Simulation summary

Compound; Space group; Case; Method; Remark; Result
monoclinic HfO2; P21/c; Sr on Hf's site next to Sr on Hf's site; HSE06; "the host may rearrange around Sr_Hf–Sr_Hf(0); the host may rearrange around Sr_Hf(0)"; binding energy (positive if they attract) (between neutral defects) 1.35 eV
wurtzite AlN; #186; S_{N}–Ca_{Al} complex; r²SCAN; -; "binding energy (positive if they attract) (Ca_Al(+1) + S_N(+1) → Ca_Al–S_N(+2)) -0.10 eV; binding energy (positive if they attract) (Ca_Al(0) + S_N(+1) → Ca_Al–S_N(+1)) 0.17 eV; binding energy (positive if they attract) (Ca_Al(-1) + S_N(+1) → Ca_Al–S_N(0)) 0.41 eV"
4H-SiC; P63mc; N on C's site next to interstitial N; HSE06; N_i can rearrange into a lower defect; "binding energy (positive if they attract) (Fermi level at the valence band's top) -0.39 eV; binding energy (positive if they attract) (Fermi level at mid-gap) 1.06 eV; binding energy (positive if they attract) (Fermi level at the conduction band's bottom) 1.54 eV; binding energy (positive if they attract) (between neutral defects) 2.63 eV"
cubic Y2O3; -; V_{O}–N_{O} complex; HSE06; N_O–v_O(+5) may not be converged; binding energy (positive if they attract) (N_O(+3) + v_O(+2) → N_O–v_O(+5)) -1.26 eV
m-ZrO2; -; O_{i}–Nb_{Zr} complex; PBE0; -; "binding energy (positive if they attract) (Nb_Zr(+1) + O_i(+1) → Nb_Zr–O_i(+2)) -0.12 eV; binding energy (positive if they attract) (Nb_Zr(+1) + O_i(-2) → Nb_Zr–O_i(-1)) 0.52 eV; binding energy (positive if they attract) (Nb_Zr(0) + O_i(-2) → Nb_Zr–O_i(-2)) 0.10 eV"
wurtzite GaN; -; O_{N}–C_{N} complex; HSE06; the host may rearrange around C_N(+3); binding energy (positive if they attract) (Fermi level at the valence band's top) -0.20 eV
monoclinic Ga2O3; -; C_{O}–Al_{Ga} complex; HSE06; "Al_Ga–C_O(+2) has rearranged away from the named sites; the host may rearrange around Al_Ga–C_O(+2); the host may rearrange around C_O(+2)"; binding energy (positive if they attract) (Al_Ga(0) + C_O(+2) → Al_Ga–C_O(+2)) -0.16 eV
cubic CaF2; #225; V_{F}–La_{Ca} complex; PBE0; -; "binding energy (positive if they attract) (La_Ca(+1) + v_F(0) → La_Ca–v_F(+1)) 0.11 eV; binding energy (positive if they attract) (La_Ca(+1) + v_F(-1) → La_Ca–v_F(0)) 0.96 eV; binding energy (positive if they attract) (La_Ca(0) + v_F(-1) → La_Ca–v_F(-1)) 0.65 eV"